Simulation summary

tetragonal O4SiZr (space group I4_1/amd) | r2SCAN | Fröhlich α_e: 4.78 | large-polaron binding energy E_p (electrons): 420.7 meV | effective mass of the large electron polaron: 16.734 m_e | Fröhlich coupling constant for holes: 3.92 | hole Fröhlich polaron binding energy E_pol: 341.0 meV | clamped-ion dielectric constant ε_∞ for polaron modeling: 3.88
orthorhombic BCd2O5Tl (space group Pbam) | r2SCAN | Fröhlich α_e: 1.25 | large-polaron binding energy E_p (electrons): 65.0 meV | effective mass of the large electron polaron: 0.352 m_e | clamped-ion dielectric constant ε_∞ for polaron modeling: 4.64 | total (electronic + ionic) dielectric constant used for polaron modeling: 13.0 | mean longitudinal optical phonon energy ħω_LO: 51 meV
anatase O2Ti (space group I4_1/amd) | r2SCAN | Fröhlich α_e: 1.51 | large-polaron binding energy E_p (electrons): 148.7 meV | effective mass of the large electron polaron: 0.930 m_e | Fröhlich coupling constant for holes: 2.34 | hole Fröhlich polaron binding energy E_pol: 235.8 meV | effective mass of the large hole polaron: 2.842 m_e
K2Ag(HF2)I2 (space group C2221) | r²SCAN+rVV10 | Fröhlich α_e: 2.78 | large-polaron binding energy E_p (electrons): 72.6 meV | effective mass of the large electron polaron: 0.638 m_e | total (electronic + ionic) dielectric constant used for polaron modeling: 7.5 | mean longitudinal optical phonon energy ħω_LO: 25 meV